Calculated properties

magnesium platinum arsenide (MgPt5As) [P4/mmm] | DFT-r2SCAN | lattice constant a 3.950 Å | lattice constant c 7.125 Å
intermetallic W4Mn [I4/m] | DFT-r2SCAN | lattice constant a 6.963 Å | lattice constant c 3.150 Å | density 17.18 g/cm³ | mean distance to the nearest neighbour 2.699 Å | shortest distance between two atoms 2.698 Å
TaNb2Rh3 [P4/mmm], V substituting for Ta, 1 in 4 | DFT-r2SCAN | lattice constant a 2.846 Å | lattice constant c 11.45 Å | mean distance from the doped site to its 12 nearest neighbours 2.752 Å | change in volume per atom -1.101 %
Ir2Rh9Pt [P4/mmm], Au substituting for Pt, 1 in 4 | DFT-r2SCAN | lattice constant a 3.819 Å | lattice constant c 11.49 Å | mean distance from the doped site to its 12 nearest neighbours 2.746 Å | change in volume per atom 0.299 %
SnSi7Ge8 [Amm2] | DFT-r2SCAN | lattice constant a 7.948 Å | lattice constant b 7.942 Å | lattice constant c 11.21 Å
intermetallic Ag3Ga2Al6 [R-3m] | DFT-r2SCAN | lattice constant a 2.924 Å | lattice constant c 73.27 Å
Rb2AcLaS4 [P2/m], As substituting for S (next to 2 Ac, 1 La and 3 Rb), 1 in 16 | DFT-r2SCAN | lattice constant a 7.642 Å | lattice constant b 4.378 Å | lattice constant c 8.132 Å | mean distance from the doped site to its 6 nearest neighbours 3.269 Å | change in volume per atom 1.041 %
fluorite CaF2, K atom occupying a Ca lattice site, 25% K substitution | DFT-r2SCAN | lattice constant a 5.576 Å | mean distance from the doped site to its 8 nearest neighbours 2.553 Å | change in volume per atom 7.733 %
L12 TaCo3 [Pm-3m], Sb atom occupying a Co lattice site, 1/24 substitution | DFT-r2SCAN | lattice constant a 3.633 Å | mean distance from the doped site to its 12 nearest neighbours 2.649 Å | change in volume per atom 2.735 %
aluminum bismuth selenide (AlBiSe) [P2_1/m] | HSE06+D3 | lattice constant a 6.349 Å | lattice constant b 3.967 Å | lattice constant c 7.509 Å | density 5.735 g/cm³ | mean distance to the nearest neighbour 2.536 Å | β of the conventional cell 105.4 °
titanium zinc nitride (Ti2ZnN) [P6_3/mmc] | DFT-r2SCAN | lattice constant a 3.004 Å | lattice constant c 13.31 Å
V4GeSe8 [F-43m], Sb atom occupying a Ge lattice site, 1/4 substitution | DFT-r2SCAN | lattice constant a 10.41 Å | mean distance from the doped site to its 4 nearest neighbours 2.714 Å | change in volume per atom 0.938 %